Calculated properties

According to HSE06 hybrid DFT, S_N–Va_Ga in wurtzite gallium nitride (charge +1, spin 3/2, about C3v symmetry, nucleus: Ga with 4 N at 1.93 to 1.94 Å, 1.93 Å from the atom with the most spin, mean of 6 alike) (remark: the ground state is unsure; the isotropic part lacks core polarization) has a gallium-69 contact hyperfine constant of -35.0 MHz and a b(⁶⁹Ga) (axial hf term, A∥ = a + 2b) of 0.32 MHz.